Within DFT (r2SCAN), a free-standing [111] NW (diameter 1.55 nm) of intermetallic RhAl in Pm-3m (74 atoms per unit cell, composition Al37Rh37, T = 300 K, transport along the wire axis, projected onto atomic spheres) (remark: a slightly lower magnetic state may exist; the k-mesh may miscount a channel) is found to have a fraction of the ballistic conductance carried by undercoordinated atoms of 72.0 %.
Ti on the Si site in Si2N2O in Cmc21 (charge -1, spin 1/2, about C1 symmetry, nucleus: Si with 1 O at 1.63 Å and 3 N at 1.67 to 1.74 Å, 3.01 Å from the atom with the most spin) was studied in PBEsol on HSE06 geometries (remark: the isotropic part lacks core polarization), where its ²⁹Si a_iso equals -42.4 MHz and its anisotropic ²⁹Si hyperfine constant b (A∥ = a + 2b) equals -1.75 MHz.
Within DFT (PBEsol), intermetallic Al3Li in Pm-3m (remark: not checked against measurements) is found to have a Schottky disorder energy per formula unit, well-separated vacancies of 3.58 eV, a formation energy of a well-separated antisite pair of 0.50 eV, an Al Frenkel pair formation energy for well-separated defects of 3.53 eV and a Li Frenkel pair formation energy for well-separated defects of 2.62 eV.
Si on the O site in alpha-Ga2O3 in R-3c was studied in r2SCAN with HSE06 band edges (remark: a further charge may be stable), where its maximum stable charge state equals 6 e.
Within ωB97X-D3(BJ), gaseous Mo(CO)2(PMe3) (name: dicarbonyl(trimethylphosphine)molybdenum) is found to have an energy of zero-point vibrations of 3.608 eV.
a single Ga-for-Si substitution in the terminating Si plane of TaSi2(10-12) was studied in r2SCAN+rVV10 on rescaled rev-vdW-DF2 geometries (remark: the same calculation in rev-vdW-DF2 missed its lab check on pure metals), where its substitution energy of Ga for Si (Ga referenced to gas-phase GaH3 minus 3/2 H2, Si to solid Si) equals -1.18 eV and its E_seg (vs. equivalent site 4.2 Å deep, negative when this site is preferred) equals -0.11 eV.
Substitutional Pt paired with substitutional N in diamond cubic Si (charge 0, spin 1/2, about C1 symmetry, nucleus: Pt with 3 Si at 2.33 to 2.37 Å and 1 N at 2.48 Å, part of the defect and with the most spin) was studied in PBEsol on HSE06 geometries (remark: transition-metal guests' couplings missed their lab check; this charge is never the stable one; the orbital term is left out, and may be large), where its ¹⁹⁵Pt dipolar hyperfine constant A_dip (A_∥ = A_iso + 2A_dip) equals 200 MHz.
Within r2SCAN+rVV10, the reaction MoCl5 → MoCl4* + Cl* at a full inhibitor layer of aniline (bound by aniline → C6H6N* + ½ H2; 2.6 per nm²), less one molecule per cell, on clean Mo(110) (cell footprint 1.54 nm²) (remark: not checked against measurements) is found to have a reaction energy from the separated reactants to the adsorbed products of -6.49 eV.